DFT results

Compound, Space group, Case, Functional, E_form [eV]
InAlPSb, R3m, "neutral aluminum-on-antimony antisite defect, 28-atom supercell, elemental reference states", PBE, 0.1